Computed values

polar orthorhombic (Pca21) HfO2 with Ca on 3.12% of the cation sites and compensating vacancies on 1.56% of the O sites, (111) film at -2% biaxial strain, one quasi-random Hf31CaO63 cell by r²SCAN+rVV10 → mean Bader charge on Ca atoms 1.57 e, mean Bader charge on Hf atoms 2.72 e, mean Bader charge on O atoms -1.36 e